DFT results

formula; system; functional; remark; result
reaction Ir(EtCp)(chd)* → Ir(EtCp)* + chd* on Ir(211) precovered with 7.7 CO per nm²; 1.82 nm² cell, chd: 1,3-cyclohexadiene; optB88-vdW//rev-vdW-DF2; "the same calculation in rev-vdW-DF2 missed its lab check on clean surfaces' barriers; an adsorbate's ring lies on the surface, and has nearly left its metal; the barrier may be far too high, as the path may not begin at the reactant's lowest pose; the saddle has no imaginary mode on a rigid slab"; activation barrier from the adsorbed reactant 1.53 eV
reaction MoO(acac)2* → Mo(acac)2* + O* on Mo(111); acac: acetylacetonate; optB88-vdW//rev-vdW-DF2; the same calculation in rev-vdW-DF2 missed its lab check; activation barrier from the adsorbed reactant 0.69 eV
surface reaction (CH3)3CNH2* → CH3C(CH2)(CH3)NH2* + H* over Ru(0001) at a chd coverage of 1.9 per nm²; 1.59 nm² cell, chd: 1,3-cyclohexadiene; optB88-vdW//rev-vdW-DF2; the same calculation in rev-vdW-DF2 missed its lab check on clean surfaces' barriers; activation barrier from the adsorbed reactant 0.78 eV
Al(C2H5)2I* → Al(C2H5)2* + I* on Al/Cu-terminated η2-CuAl(001) (axes b < c < a); -; RPBE//rev-vdW-DF2; the saddle has no imaginary mode on a rigid slab; "activation barrier from the adsorbed reactant 0.36 eV; energy of the transition state relative to the gas-phase reactant -0.34 eV"
reaction Zr(N(CH3)2)4* → Zr(N(CH3)2)3* + N(CH3)2* on Al-terminated D023-ZrAl3(110); -; r2SCAN+rVV10//rev-vdW-DF2; the same calculation in rev-vdW-DF2 missed its lab check; "activation barrier from the adsorbed reactant 0.13 eV; energy of the transition state relative to the gas-phase reactant -2.68 eV"
reaction SiHC(CH3)(NCH3)2* → Me-amd* + SiH* on Co(0001); Me-amd: N,N'-dimethylacetamidinate; RPBE//rev-vdW-DF2; the saddle has no imaginary mode on a rigid slab; activation barrier from the adsorbed reactant 0.15 eV
the reaction CH3CHCH* → CH2CHCH* + H* on Al-terminated NiAl(100); -; r2SCAN+rVV10//rev-vdW-DF2; the same calculation in rev-vdW-DF2 missed its lab check; activation barrier from the adsorbed reactant 1.03 eV
reaction Hf(N(CH3)2)2(NH3)(Cp)* → Hf(N(CH3)2)2(NH2)(Cp)* + H* on Hf/N-terminated HfN(100); -; RPBE//rev-vdW-DF2; the barrier may be too low, as DFT didn't follow the whole path; activation barrier from the adsorbed reactant 0.83 eV
the reaction CCHCHCHCC* → CCHCHCHC* + C* on Al/Ru-terminated RuAl(110); -; rev-vdW-DF2; this method missed its lab check; activation barrier from the adsorbed reactant 1.22 eV
CH3CH(CH3)OH(ads) → CH3CH(CH3)O(ads) + H(ads) on Rh(111) at a PF3 precoverage of 3.0 nm⁻²; supercell area of 1.01 nm²; RPBE//rev-vdW-DF2; -; "activation barrier from the adsorbed reactant 1.05 eV; energy of the transition state less that on the clean surface, both relative to the gas 0.11 eV"
surface decomposition of SiCl2F2* to SiClF2* + Cl* on the Si termination of Mo5Si3(110); -; optB88-vdW//rev-vdW-DF2; the same calculation in rev-vdW-DF2 missed its lab check; "activation barrier from the adsorbed reactant 0.54 eV; energy of the transition state relative to the gas-phase reactant 0.10 eV"
the reaction Ni(EtCp)2* → Ni(cyclo[C(CHCH3)CHCHCHCH])(EtCp)* + H* on Ni/Si-terminated NiSi(111) precovered with 1.3 (EtCp) per nm²; 1.54 nm² cell; optB88-vdW//rev-vdW-DF2; the same calculation in rev-vdW-DF2 missed its lab check on clean surfaces' barriers; "activation barrier from the adsorbed reactant 0.86 eV; reverse activation barrier from the separately adsorbed products 1.95 eV"
the reaction Al(CH3CH(CH2)CH3)F2* → Al(CH3CH(CH2)CH3)F* + F* on Al-terminated Ni2Al3(10-11); -; rev-vdW-DF2; this method missed its lab check; "activation barrier from the adsorbed reactant 0.70 eV; energy of the transition state relative to the gas-phase reactant -1.74 eV"
the reaction SiH2Cl2* → SiH2Cl* + Cl* on Si-terminated PtSi(011) (axes b < a < c) precovered with 3.8 CH2CHCH2 per nm²; 1.58 nm² cell; rev-vdW-DF2; "this method missed its lab check on clean surfaces' barriers; the barrier may be too high, as the path starts above the reactants' lowest state; the layer rearranges into a higher form than its reference, and a lower one may exist"; "activation barrier from the adsorbed reactant 1.13 eV; reverse activation barrier from the separately adsorbed products 1.84 eV; energy of the transition state relative to the gas-phase reactant 0.71 eV; energy of the transition state less that on the clean surface, both relative to the gas 0.64 eV"
dissociation of adsorbed Ti(CH3)Cl3 into adsorbed TiCl3 and CH3 on the Si-terminated (111) surface of C54 TiSi2 carrying 17.6 H atoms per nm²; supercell area of 1.36 nm²; rev-vdW-DF2; "this method missed its lab check on clean surfaces' barriers; the surface itself rearranges; the layer rearranges into a higher form than its reference, and a lower one may exist; it may split as it lands; the layer has a lower arrangement that the search missed; the barrier may be far too high, as the path may not begin at the reactant's lowest pose; the search may have missed a lower arrangement of the layer; may include a further rebuilding of the surface; only an estimate, as no saddle converged"; activation barrier from the adsorbed reactant 0.76 eV
reaction Ni(tmeda)(CH3)Cl* → Ni(tmeda)Cl* + CH3* on Ni(111); tmeda: tetramethylethylenediamine; RPBE//rev-vdW-DF2; "the barrier may be far too high, as the path may not begin at the reactant's lowest pose; the saddle is mainly another motion than the bond's breaking; further bonds break past the saddle"; activation barrier from the adsorbed reactant 0.69 eV